DFT results

| formula | space group | system | theory | remark | result |
|---|---|---|---|---|---|
| the gas-phase protolysis TiFI3 + HI → TiI4 + HF | - | - | PW6B95-D3(BJ)//ωB97X-D3(BJ) | the same calculation in ωB97M-V missed its lab check on activation energies | activation enthalpy at 298 K (from separated reactants, singlet path) 60.4 kJ/mol |
| Al3Y | P63/mmc | randomly placed Al vacancies, 6.2 per 100 lattice sites, or 8% of the Al sites, atoms at rest, averaged over directions | LDA + Kubo-Greenwood on PBEsol geometries | - | residual resistivity 89.6 μΩ cm; residual resistivity per defect concentration 14 μΩ cm per % of sites |
| α-cristobalite SiO2(101) with 4.9 single silanols per nm² | - | reaction O-BH2* + H2O → O-BH(OH)* + H2 (co-reactant's ligand exchange; following O-H* + BH3 → O-BH2* + H2; the grafted B is bonded to one O of the surface), 1.63 nm² cell | HSE06-D3(BJ)//r2SCAN+rVV10 with a ωB97M-V cluster correction | not checked against measurements | adsorption energy before reaction (negative if bound) -0.88 eV; reaction energy (from the separated reactants to the separated products) -1.33 eV; reaction energy (from the separated reactants to the adsorbed products, before desorption) -1.40 eV; desorption energy of the gaseous product 0.07 eV |
| hydroxylated monoclinic HfO2(-111), with 2.3 terminal OH, 2.3 bridging OH and 2.3 H2O per nm² | - | C atom (in C6H19HfN3; bonded to 3 H and N; C-N 1.46 Å; one of 4 alike) of reacted Hf(NMe2)4 (split into C6H19HfN3 (with H from the slab, on Hf and O) and C2H7N (with H from the slab, with no bond to the surface)), coverage 0.76 per nm² | HSE06 ΔSCF on r2SCAN+rVV10 geometries | not checked against measurements; other products may be lower | core-level C 1s binding-energy shift (relative to C bonded to 3 H and N in gaseous Hf(NMe2)4, a mean over 8 such atoms) -0.98 eV |